* 3R-NbSe2 (space group R3m), -0.5% uniaxial strain along [11-20]: r²SCAN+D3(BJ) lowest optical phonon at the zone centre (negative if imaginary) 134.5 cm⁻¹